{"compound": "diamond-cubic Ge", "system": "substitutional gold impurity (Au_Ge), at the measured lattice, charge 0, spin 1/2, about Cs symmetry, nucleus: Ge with 3 Ge at 2.41 to 2.47 Å and 1 Au at 2.48 Å, 3.89 Å from the atom with the most spin", "method": "r²SCAN on HSE06 geometries", "remark": "sensitive to the k-mesh; rough, as it's sensitive to the k-mesh; the isotropic part lacks core polarization", "⁷³Ge isotropic HF parameter a [MHz]": 3.28, "uniaxial part (A∥ − A_iso)/2 of the Ge-73 hyperfine tensor [MHz]": 0.59}